crystal  space group  case  theory  remark  result
Mg<sub>2</sub>GeZnO<sub>4</sub>  Pmm2, no. 25  -  TASK  -  calculated minimum direct band gap 3.471 eV
HfMoZn4  F-43m  -  rMS-RPBEl  -  V/N 15 Å3/atom
TaN<sub>2</sub>F<sub>4</sub>  P-1, no. 2  -1.5% axial strain in the [001] direction  rVV10  doubtful: a label or description may not fit the structure that was computed  c 7.342 Å; density ρ 4.060 g/cm3; average transverse strain 0.181 %
Ag<sub>4</sub>Cu  Immm, no. 71  -  r2SCAN meta-GGA  -  formation energy 0.1 eV atom⁻¹
Ca2BiI  R-3m  -  HSE06 hybrid DFT  doubtful  electron band mass 0.20 mₑ
RuPtAl<sub>2</sub>  P4/mmm, no. 123  -  PET-MAD-S 1.6 (machine-learned potential)  -  compression modulus 194 GPa
SrCu3Si2  P6/mmm  on the lattice of SrPt3Si2  r2SCAN meta-GGA  -  average nearest-neighbour interatomic distance 2.628 Å; mean Cu-site bond distance (CN = 4) 2.495 Å
Pd<sub>2</sub>Te  P6<sub>3</sub>/mmc, no. 194  -  HISS  -  V/N 19 Å3/atom